DFT results

Crystal, Symmetry, System, Functional, Remark, Result, experiment
scandium zinc bismuth oxide (ScZn2BiO6), R3, "gold substituting for zinc (Au_{Zn}) (site 2 of 2), 1 in 8", DFT (PBEsol), -, M_tot per cell 1.074 Bohr magnetons; largest on-site spin moment 0.479 Bohr magnetons, -
LaScAgGa intermetallic, F-43m, "neutral silver vacancy (V_{Ag}), 32-atom cell", r²SCAN+SOC, -, "near-Fermi-level density of states (DOS, window half-width ≈ 0.4 eV) 0.803 states/eV per atom", -
AuAl intermetallic, P4/nmm, -, r²SCAN+D4, -, calculated band gap 0.00 eV, "AuAl (monoclinic B31, P21/m): band gap = 0 eV (metallic, no gap)"
Rh3AuZn4 intermetallic, Pmmm, "silver substituting for gold (Ag_{Au}), 1 in 4", HSE06 hybrid DFT, -, energy of substitution 0.37 eV, -
MgZrCo4, F-43m, "Al substituting for Mg, 1 in 4", DFT (PBEsol), -, energy of substitution -0.75 eV, -
TaAs2, -, "(101) film, about 10 Å thick, with Ge for the outermost As", N12, -, work function Φ 4.30 eV, -
francium yttrium oxide (FrYO2), P63/mmc, -, r2SCAN meta-GGA, -, a 3.576 Å; cell length c 13.90 Å; density 7.418 g/cc; average distance from each atom to its closest neighbor 2.543 Å; shortest interatomic contact 2.343 Å, -
Ti3CN2, P21/m, "silicon substituting for carbon (Si_{C}), 1 in 4", HSE06 hybrid DFT, -, "near-Fermi-level density of states (DOS, window half-width ≈ 0.4 eV) 0.295 states/eV per atom", -
Cs2Cd2AsBi, P4mm, -, r²SCAN+SOC, -, "near-Fermi-level density of states (DOS, window half-width ≈ 0.4 eV) 0.082 states/eV per atom", -
ordered KTa0.5Nb0.5O3, Imm2, -, HSEsol, doubtful: it includes the strain energy of another functional's geometry, enthalpy of mixing ΔH_mix from the Amm2 end members KNbO3 and KTaO3 3.079 meV atom⁻¹, -
ZrMoS2Te2, Cm, "tantalum substituting for zirconium (Ta_{Zr}), 25% Ta", PBEsol+DMFT, -, largest persistent d-electron local moment in the paramagnet 0.294 Bohr magnetons; maximum short-time (τ = 0) d-shell moment 1.807 Bohr magnetons, -
La3Pd2CuIn3, P-62m, -, r2SCAN meta-GGA, -, a 7.724 Å; cell length c 4.166 Å; density 8.005 g/cc; average distance from each atom to its closest neighbor 2.944 Å; shortest interatomic contact 2.780 Å, -